Calculated properties

With PET-OMat-S (machine-learned potential), we obtain for Fe3As2O8 (space group P-1) (+1% biaxial strain in the (001) plane) a strain-induced change in total energy of 0.790 meV atom⁻¹ and a direction-averaged in-plane stress σ_ip (positive for tension) of 0.967 GPa.
With DFT-r2SCAN, we obtain for Co₄RhNiAl₆ (space group Imm2) (-0.5% uniaxial deformation along [001]) (remark: doubtful) a strain-induced change in total energy of 0.307 meV atom⁻¹ and a tension-positive uniaxial stress of -1.356 GPa.
With rigid-ion Morse (force field), we obtain for cubic cobalt(II) oxide (space group Fm3̄m) ((110) in-plane biaxial strain of +1.6%, no out-of-plane cell relaxation) (remark: not the ground state) a strain-induced change in total energy of 5.578 meV atom⁻¹ and a direction-averaged in-plane stress σ_ip (positive for tension) of 5.627 GPa.
Calculations on Zr₂CoSi₂ (space group C2/m) (+1.5% uniaxial deformation along [001]) with SevenNet-0 (machine-learned potential) yield a strain-induced change in total energy of 1.519 meV atom⁻¹ and a tension-positive uniaxial stress of 1.997 GPa.
Calculations on InN (indium nitride) (under biaxial strain of +2.25% in the (0001) plane) with SCAN yield a strain-induced change in total energy of 10.35 meV atom⁻¹ and a direction-averaged in-plane stress σ_ip (positive for tension) of 5.202 GPa.
With SevenNet-l3i5 (machine-learned potential), we obtain for Al₄SiC₄ (space group P6₃mc) (+1% uniaxial deformation along [0001]) a strain-induced change in total energy of 1.114 meV atom⁻¹ and a tension-positive uniaxial stress of 3.119 GPa.
With PET-OMAD-S (machine-learned potential), we obtain for MgCd₂ZnTe₄ (space group R3m) (under biaxial strain of -0.75% in the (0001) plane) a strain-induced change in total energy of 0.839 meV atom⁻¹ and a direction-averaged in-plane stress σ_ip (positive for tension) of -0.551 GPa.
Calculations on PbSnSe₂ (space group Amm2) (+2% uniaxial deformation along [010]) with DFT (LDA) yield a strain-induced change in total energy of 1.976 meV atom⁻¹ and a tension-positive uniaxial stress of 1.215 GPa.
Calculations on Ba₆MoWO₁₂ (space group R3̄) (under biaxial strain of -2% in the (101̄0) plane) with DFT-r2SCAN (remark: doubtful: two programs disagree under PBEsol) yield a strain-induced change in total energy of 5.849 meV atom⁻¹.
With PET-OMat-S (machine-learned potential), we obtain for SnSi₄Ge₄C (space group Cm) (under biaxial strain of +1.5% in the (100) plane) a strain-induced change in total energy of 4.416 meV atom⁻¹ and a direction-averaged in-plane stress σ_ip (positive for tension) of 2.266 GPa.
Calculations on In₂Al₅P₅Sb₂ (space group R3m) (+3% uniaxial deformation along [112̄0]) with DFT-r2SCAN yield a strain-induced change in total energy of 6.761 meV atom⁻¹ and a tension-positive uniaxial stress of 2.933 GPa.
Calculations on A15 V3Pt (space group Pm-3n) (+2% biaxial strain in the (001) plane) with MEAM (force field) yield a strain-induced change in total energy of 10.34 meV atom⁻¹ and a direction-averaged in-plane stress σ_ip (positive for tension) of 5.727 GPa.
Calculations on Sc₅AgS₈ (space group F4̄3m) (under biaxial strain of +0.5% in the (111) plane) with DFT-r2SCAN yield a strain-induced change in total energy of 0.354 meV atom⁻¹ and a direction-averaged in-plane stress σ_ip (positive for tension) of 0.593 GPa.
With DFT-HSE06, we obtain for Rh₂CoPtAl₄ (space group R3̄m) (under biaxial strain of +2% in the (0001) plane) (remark: doubtful) a strain-induced change in total energy of 12.15 meV atom⁻¹ and a direction-averaged in-plane stress σ_ip (positive for tension) of 7.188 GPa.
With PET-MAD-S 1.6+D3(BJ) (machine-learned potential), we obtain for carbon dioxide-III (under biaxial strain of +2.25% in the (010) plane) a strain-induced change in total energy of 0.692 meV atom⁻¹ and a direction-averaged in-plane stress σ_ip (positive for tension) of 0.322 GPa.
Calculations on In₂AlP₃ (space group C2/m) ((001) in-plane biaxial strain of +2.25%, no out-of-plane cell relaxation) with PET-OMAD-S (machine-learned potential) yield a strain-induced change in total energy of 10.26 meV atom⁻¹ and a direction-averaged in-plane stress σ_ip (positive for tension) of 3.608 GPa.
With DFT-PBEsol, we obtain for Mo3S4 (space group R-3) (-0.75% uniaxial strain along [1-100]) a strain-induced change in total energy of 0.282 meV atom⁻¹ and a tension-positive uniaxial stress of -0.577 GPa.
Calculations on a 2D form of CdBr₂ (cadmium bromide) (uniaxial strain of +1% in the sheet plane, transverse to the shortest primitive vector) with MACE-MPA-0+D3(BJ) (machine-learned potential) yield a strain-induced change in total energy of 0.309 meV atom⁻¹ and a uniaxial stress as force per unit width (positive for tension) of 0.211 N/m.
With PET-OMat-S (machine-learned potential), we obtain for Ti₃Se₄ (space group C2/m) (applied [010]–[001] shear of +3.6%) a strain-induced change in total energy of 3.207 meV atom⁻¹ and a shear component of the stress tensor of 1.415 GPa.
Calculations on TaPt6Sn (space group P4/mmm) (-4.5% biaxial strain in the (001) plane, other dimensions held) with PET-OMat-S (machine-learned potential) yield a strain-induced change in total energy of 114.9 meV atom⁻¹ and a direction-averaged in-plane stress σ_ip (positive for tension) of -28.50 GPa.
With DFT-r2SCAN, we obtain for rhombohedral zinc germanate (-3% uniaxial deformation along [0001]) a strain-induced change in total energy of 6.437 meV atom⁻¹ and a tension-positive uniaxial stress of -5.145 GPa.
Calculations on In6AlAs6P (space group R3m) (-2% biaxial strain in the (0001) plane) with DFT-r2SCAN yield a strain-induced change in total energy of 9.317 meV atom⁻¹ and a direction-averaged in-plane stress σ_ip (positive for tension) of -2.792 GPa.
Calculations on Sr₃Mg₂Ag₂Bi₄ (space group P3̄m1) (under biaxial strain of +1.2% in the (0001) plane) with DFT-r2SCAN yield a strain-induced change in total energy of 2.809 meV atom⁻¹ and a direction-averaged in-plane stress σ_ip (positive for tension) of 1.212 GPa.
Calculations on CsKIn2F6 (space group R3) (+0.8% biaxial strain in the (10-10) plane) with DFT-PBEsol yield a strain-induced change in total energy of 0.094 meV atom⁻¹ and a direction-averaged in-plane stress σ_ip (positive for tension) of 0.310 GPa.
Calculations on Ag8Ni (space group I4/mmm) (+3% biaxial strain in the (001) plane, other dimensions held) with DFT-r2SCAN yield a strain-induced change in total energy of 19.17 meV atom⁻¹ and a direction-averaged in-plane stress σ_ip (positive for tension) of 5.704 GPa.
Calculations on MgCdSeTe (space group R3m) (under biaxial strain of -1% in the (101̄0) plane) with DFT-r2SCAN yield a strain-induced change in total energy of 1.392 meV atom⁻¹ and a direction-averaged in-plane stress σ_ip (positive for tension) of -0.668 GPa.
With MACE-MPA-0 (machine-learned potential), we obtain for TaNb2Co8Al (space group R3m) (-0.5% uniaxial strain along [0001]) a strain-induced change in total energy of 0.200 meV atom⁻¹ and a tension-positive uniaxial stress of -1.031 GPa.
With DFT-HSE06, we obtain for Li₉BiSb₂ (space group Immm) (under biaxial strain of +1.5% in the (001) plane) a strain-induced change in total energy of 2.174 meV atom⁻¹ and a direction-averaged in-plane stress σ_ip (positive for tension) of 1.268 GPa.
With EAM (force field), we obtain for Cu7Ag (space group P-6m2) (-1.5% biaxial strain in the (10-10) plane) a strain-induced change in total energy of 3.355 meV atom⁻¹ and a direction-averaged in-plane stress σ_ip (positive for tension) of -2.890 GPa.
Calculations on Ag₂VPO₆ (space group C2/m) (under biaxial strain of -1% in the (100) plane) with PET-MAD-S 1.6 (machine-learned potential) yield a strain-induced change in total energy of 1.482 meV atom⁻¹ and a direction-averaged in-plane stress σ_ip (positive for tension) of -1.954 GPa.
With PET-OMat-S (machine-learned potential), we obtain for tetragonal cesium superoxide (space group I4/mmm) (under biaxial strain of +1.2% in the (001) plane) a strain-induced change in total energy of 1.095 meV atom⁻¹ and a direction-averaged in-plane stress σ_ip (positive for tension) of 0.557 GPa.
Calculations on InAl₃Sb₂As₂ (space group R3m) (under biaxial strain of -2.25% in the (0001) plane) with DFT-PBEsol yield a strain-induced change in total energy of 10.33 meV atom⁻¹ and a direction-averaged in-plane stress σ_ip (positive for tension) of -2.684 GPa.